Simulation summary

C$_{12}$H$_{14}$Ru in P2$_{1}$2$_{1}$2$_{1}$, at 4.5 GPa
functional: HISS
calculated E$_{g}$: 4.26 eV

Ti$_{3}$Si$_{5}$C$_{8}$ in P3m1, on the lattice of Zr3Si5C8
functional: HSEsol
calculated E$_{g}$: 1.53 eV

NaAu$_{3}$HfTe$_{4}$ in P$\bar{4}$3m, +3.6% biaxial strain in the (001) plane
functional: DFT-PBEsol
calculated E$_{g}$: 0.36 eV

Pd$_{2}$Si in P$\bar{6}$2m, -1.5% uniaxial strain along [11-20]
functional: DFT-HSE06
calculated E$_{g}$: 0.00 eV
observed: unstrained Pd2Si (P-62m): band gap = 0 eV (a metal, no gap)